Simulation summary

At the HSE06 ΔSCF on r2SCAN+rVV10 geometries level, a C atom (bonded to H and 2 C, and to Al of the surface; one of 2 alike) of intact adsorbed RuCp2 on bare AlN(10-10) (coverage 1.08 per nm²) (remark: not checked against measurements; partly dissociated, with a bond stretched by over 18%) shows a core-level C 1s binding-energy shift (relative to C bonded to H, 2 C and Ru in gaseous RuCp2) of -0.70 eV.